Calculated properties

monoclinic K₂WO₄ [#12], neutral vacancy on the W sublattice, 28-site supercell, all Δμ = 0 relative to the elemental phases | DFT (r2SCAN) (remark: doubtful) | formation energy: 16.74 eV
cubic Li₃Cd [#225], neutral Li-on-Cd antisite defect, 32-atom supercell | DFT (PBEsol) | DOS within ~0.4 eV of EF: 0.436 states/eV per atom
rhombohedral InScZnO₄ [#160], (112̄0) slab, 3.4 Å thick film | DFT (PBEsol) | E_vac − E_CBM: 3.65 eV
orthorhombic AgAuTe [#63], (100) slab, 8.8 Å thick film | DFT (PBEsol) | specific surface energy: 0.07 J m⁻²